Computed values

Within ωB97M-V/C-PCM//B3LYP-D4, the aqueous cleavage of the Ge-O bond of Ge(OH)3-OGe(OH)3 (a cluster model of GeO2) by acid hydrolysis with H3O⁺ (3 further explicit waters, etchant at 1 mol/L, an alternative to the lowest path found, associative path) (remark: this method missed its lab check; probably too high, as the hydronium must stay beside the bond) is found to have an overall free-energy barrier ΔG‡ (25 °C, largest climb from the reactants or any earlier minimum) of 66.8 kJ mol⁻¹. Si-H cleavage by H2O(l) in Si(OH)F2-H (model with 3 extra explicit waters, reacting associatively in pure water) was studied in PBE0-D3(BJ)/SMD//B3LYP-D4 (remark: this method missed its lab check), where its overall free-energy barrier ΔG‡ (25 °C, largest climb from the reactants or any earlier minimum) equals 67.7 kJ mol⁻¹ and its per-bond log10 TST rate (rate in s⁻¹) in water alone at T = 25 °C equals 0.9. Ge(SiH3)(OH)2–SiH3 + H2O (aqueous Ge–Si cleavage assisted by HF, SiGe cluster model) (with 3 extra explicit water molecules and 1 M etchant, via a direct route with no adduct, other than the lowest route identified) was studied in LC-ωPBE-D3(BJ)/SMD//B3LYP-D4 (remark: this method missed its lab check; ωB97M-V's barriers for Ge and SiGe are far above those from measured etch rates), where its overall free-energy barrier ΔG‡ (25 °C, largest climb from the reactants or any earlier minimum) equals 176.3 kJ mol⁻¹. Within PBE0-D3(BJ)/SMD//B3LYP-D4, the aqueous oxidation of the Ge-Ge bond of GeHF2-GeH3 (a cluster model of germanium) by H2O2 (3 further explicit waters, etchant at 1 mol/L, multistep oxidation) (remark: this method missed its lab check; ωB97M-V's barriers for Ge and SiGe are far above those from measured etch rates) is found to have an overall free-energy barrier ΔG‡ (25 °C, largest climb from the reactants or any earlier minimum) of 104.5 kJ mol⁻¹ and a log₁₀(k_TST/s⁻¹) per bond (25 °C, [etchant] = 1 M) of -5.5. the ring-opening reaction between aqueous HF2⁻ and the strained-SiO2 model compound Si(OH)2O(SiH2O) via Si–O scission at Si(OH)2-O (extra explicit waters: 3, etchant: 1 M, mechanism: associative) was studied in LC-ωPBE-D3(BJ)/SMD//B3LYP-D4 (remark: this method missed its lab check), where its overall free-energy barrier ΔG‡ (25 °C, largest climb from the reactants or any earlier minimum) equals 26.7 kJ mol⁻¹ and its log₁₀(k_TST/s⁻¹) per bond (25 °C, [etchant] = 1 M) equals 8.1. Within ωB97M-V/C-PCM//B3LYP-D4, the breaking of the Zr-O bond in a cluster model of ZrO2, Zr(OH)3-OZr(OH)3, on reaction with H2SO4 in the aqueous phase (1 M pre-complexed etchant, +3 explicit H2O, new metal-ligand bond forms first) (remark: this method missed its lab check; the metal has fewer neighbors than in many solids, so may react far more easily than its film; the metal may hold too few waters; ωB97M-V's barriers on metals are below measured ones; forms with a further bridge, which can be much lower, were left out) is found to have an overall free-energy barrier ΔG‡ (25 °C, largest climb from the reactants or any earlier minimum) of 77.3 kJ mol⁻¹ and a common logarithm of the transition-state theory (TST) rate per bond per second with 1 molar pre-associated etchant at 25 °C of -0.7. the cleavage of the B–O bond in the borosilicate glass model cluster B(OH)2-OSi(OH)3 by aqueous H3PO4 (extra explicit waters: 3, etchant: 1 M, mechanism: associative) was studied in PBE0-D3(BJ)/SMD//B3LYP-D4 (remark: this method missed its lab check), where its overall free-energy barrier ΔG‡ (25 °C, largest climb from the reactants or any earlier minimum) equals 45.8 kJ mol⁻¹ and its log₁₀(k_TST/s⁻¹) per bond (25 °C, [etchant] = 1 M) equals 4.8. Within ωB97M-V/C-PCM//B3LYP-D4, the aqueous cleavage of the Ge-Si bond of Ge(GeH3)(SiH3)(OH)-SiH3 (a cluster model of SiGe) by HF (3 further explicit waters, etchant at 1 mol/L, an alternative to the lowest path found, direct path with no adduct) (remark: this method missed its lab check; ωB97M-V's barriers for Ge and SiGe are far above those from measured etch rates) is found to have an overall free-energy barrier ΔG‡ (25 °C, largest climb from the reactants or any earlier minimum) of 172.6 kJ mol⁻¹. the aqueous cleavage of the Si-N bond of Si(NHSiH3)2(OH)-NHSiH3 (a cluster model of silicon nitride) by HF with H3PO4 (3 further explicit waters, etchant at 1 mol/L, its parts already together, a second alternative to the lowest path found, associative path) was studied in LC-ωPBE-D3(BJ)/SMD//B3LYP-D4 (remark: this method missed its lab check; ωB97M-V's Si-N barriers are far below those from measured etch rates), where its overall free-energy barrier ΔG‡ (25 °C, largest climb from the reactants or any earlier minimum) equals 49.6 kJ mol⁻¹. the silicon nitride wet-etch step in which H2O cleaves the Si-N bond of the model cluster Si(NH2)2F-NHSiH3 in aqueous solution (competing associative path, not the lowest found, 4 extra explicit waters, pure water) was studied in r²SCAN-D4/SMD//B3LYP-D4 (remark: this method missed its lab check; ωB97M-V's Si-N barriers are far below those from measured etch rates), where its overall free-energy barrier ΔG‡ (25 °C, largest climb from the reactants or any earlier minimum) equals 42.8 kJ mol⁻¹. the breaking of the Si-N bond in a cluster model of SiBN, Si(OH)3-NHBH2, on reaction with HF in the aqueous phase (extra explicit waters: 3, etchant: 1 M, mechanism: associative) was studied in r²SCAN-D4/SMD//B3LYP-D4 (remark: this method missed its lab check; ωB97M-V's Si-N barriers are far below those from measured etch rates), where its overall free-energy barrier ΔG‡ (25 °C, largest climb from the reactants or any earlier minimum) equals 60.4 kJ mol⁻¹ and its log₁₀(k_TST/s⁻¹) per bond (25 °C, [etchant] = 1 M) equals 2.2. Within ωB97M-V/C-PCM//B3LYP-D4, the aqueous cleavage of the B-N bond of B(OH)2-NHB(NH2)2 (a cluster model of boron nitride) by water (helped by H3PO4) (3 additional explicit H₂O, etchant at 1 mol L⁻¹, alternative pathway (associative) rather than the lowest found) (remark: this method missed its lab check) is found to have an overall free-energy barrier ΔG‡ (25 °C, largest climb from the reactants or any earlier minimum) of 47.5 kJ mol⁻¹. the aqueous cleavage of the Si-O bond of Si(OH)3-OZr(OH)3 (a cluster model of a silicate of Zr) by HF with H3O⁺ (3 further explicit waters, etchant at 1 mol/L, its parts already together, associative path) was studied in LC-ωPBE-D3(BJ)/SMD//B3LYP-D4 (remark: this method missed its lab check; the metal has fewer neighbors than in many solids, so may react far more easily than its film; the metal may hold too few waters; forms with a further bridge, which can be much lower, were left out), where its overall free-energy barrier ΔG‡ (25 °C, largest climb from the reactants or any earlier minimum) equals 48.2 kJ mol⁻¹ and its common logarithm of the transition-state theory (TST) rate per bond per second with 1 molar pre-associated etchant at 25 °C equals 4.3. Within ωB97M-V/SMD//B3LYP-D4, Si-N cleavage in SiH(NH2)2-NHSiH3 (cluster model of H-rich nitride or polysilazane, water as reactant and solvent) (model with 3 extra explicit waters, reacting associatively in pure water) (remark: this method missed its lab check; ωB97M-V's Si-N barriers are far below those from measured etch rates) is found to have an overall free-energy barrier ΔG‡ (25 °C, largest climb from the reactants or any earlier minimum) of 74.8 kJ mol⁻¹ and a per-bond log10 TST rate (rate in s⁻¹) in water alone at T = 25 °C of -0.3. Within LC-ωPBE-D3(BJ)/SMD//B3LYP-D4, the aqueous-phase reaction of HF with SiH2(OH)-SiH(SiH3)2 (Si cluster model) that breaks the Si-Si bond (extra explicit waters: 3, etchant: 1 M, mechanism: associative) (remark: this method missed its lab check) is found to have an overall free-energy barrier ΔG‡ (25 °C, largest climb from the reactants or any earlier minimum) of 88.8 kJ mol⁻¹ and a log₁₀(k_TST/s⁻¹) per bond (25 °C, [etchant] = 1 M) of -2.8. Within ωB97M-V/C-PCM//B3LYP-D4, the aqueous cleavage of the In-As bond of In(OH)2(H2O)-AsH2 (a cluster model of InAs) by OH⁻ (3 further explicit waters, etchant at 1 mol/L, hydrolysis) (remark: this method missed its lab check; the metal has fewer neighbors than in many solids, so may react far more easily than its film; the metal may hold too few waters; ωB97M-V's barriers on metals are below measured ones) is found to have an overall free-energy barrier ΔG‡ (25 °C, largest climb from the reactants or any earlier minimum) of 110.3 kJ mol⁻¹ and a log₁₀(k_TST/s⁻¹) per bond (25 °C, [etchant] = 1 M) of -6.5. Within r²SCAN-D4/SMD//B3LYP-D4, the breaking of the Si–O bond by an aqueous HF2⁻ ion in a Si(OSiH3)2(NH2)-OSiH3 cluster representing silicon oxynitride (extra explicit waters: 3, etchant: 1 M, mechanism: associative) (remark: this method missed its lab check; probably overstates the barrier, as another protonated group would leave first) is found to have an overall free-energy barrier ΔG‡ (25 °C, largest climb from the reactants or any earlier minimum) of 66.4 kJ mol⁻¹ and a log₁₀(k_TST/s⁻¹) per bond (25 °C, [etchant] = 1 M) of 1.2. Within PBE0-D3(BJ)/SMD//B3LYP-D4, Si(CH3)3–NHSiH3 + H2O (aqueous Si–N cleavage assisted by H3PO4, SiCN cluster model) (3 additional explicit H₂O, etchant at 1 mol L⁻¹, alternative pathway (associative) rather than the lowest found) (remark: this method missed its lab check; ωB97M-V's Si-N barriers are far below those from measured etch rates) is found to have an overall free-energy barrier ΔG‡ (25 °C, largest climb from the reactants or any earlier minimum) of 54.0 kJ mol⁻¹. the aqueous oxidation of the Si-H bond of Si(AsH2)(SiH3)(OH)-H (a cluster model of silicon with arsenic) by H2O2 (1 M etchant, +3 explicit H2O, multi-step oxidation) was studied in r²SCAN-D4/SMD//B3LYP-D4 (remark: this method missed its lab check), where its overall free-energy barrier ΔG‡ (25 °C, largest climb from the reactants or any earlier minimum) equals 69.3 kJ mol⁻¹ and its log₁₀(k_TST/s⁻¹) per bond (25 °C, [etchant] = 1 M) equals 0.7. Within r²SCAN-D4/SMD//B3LYP-D4, the aqueous cleavage of the Si-N bond of SiH-NH at a corner of the cage Si4(NH)6, whose other corners bear H (a cluster model of silicon nitride) by water (competing direct path, no adduct formed, not the lowest path found, 3 extra explicit waters, pure water) (remark: this method missed its lab check; ωB97M-V's Si-N barriers are far below those from measured etch rates) is found to have an overall free-energy barrier ΔG‡ (25 °C, largest climb from the reactants or any earlier minimum) of 68.7 kJ mol⁻¹. the aqueous cleavage of the Si-O bond of Si(OH)-O at a bridgehead of the cage Si(OSiH2O)3SiH (a cluster model of SiO2) by HF2⁻ (3 further explicit waters, etchant at 1 mol/L, associative path) was studied in ωB97M-V/C-PCM//B3LYP-D4 (remark: this method missed its lab check), where its overall free-energy barrier ΔG‡ (25 °C, largest climb from the reactants or any earlier minimum) equals 43.1 kJ mol⁻¹ and its log₁₀(k_TST/s⁻¹) per bond (25 °C, [etchant] = 1 M) equals 5.2. Within ωB97M-V/C-PCM//B3LYP-D4, the aqueous SiH(NH2)2-NHSiH3 + HF2⁻ reaction (Si–N cleavage, cluster model of hydrogen-rich nitride or polysilazane) (3 additional explicit H₂O, etchant at 1 mol L⁻¹, alternative pathway (associative) rather than the lowest found) (remark: this method missed its lab check; ωB97M-V's Si-N barriers are far below those from measured etch rates) is found to have an overall free-energy barrier ΔG‡ (25 °C, largest climb from the reactants or any earlier minimum) of 91.1 kJ mol⁻¹. Within PBE0-D3(BJ)/SMD//B3LYP-D4, Si-Si scission by OH⁻(aq) (Si model cluster: SiH(SiH3)F-SiH3) (3 additional explicit H₂O, etchant at 1 mol L⁻¹, alternative pathway (associative) rather than the lowest found) (remark: this method missed its lab check) is found to have an overall free-energy barrier ΔG‡ (25 °C, largest climb from the reactants or any earlier minimum) of 38.4 kJ mol⁻¹. Within r²SCAN-D4/SMD//B3LYP-D4, Si–C bond cleavage in the SiC or SiCO cluster model Si(CH2SiH3)2F-CH2SiH3 by HF in aqueous solution (extra explicit waters: 3, etchant: 1 M, mechanism: associative) (remark: this method missed its lab check) is found to have an overall free-energy barrier ΔG‡ (25 °C, largest climb from the reactants or any earlier minimum) of 150.9 kJ mol⁻¹ and a log₁₀(k_TST/s⁻¹) per bond (25 °C, [etchant] = 1 M) of -13.6.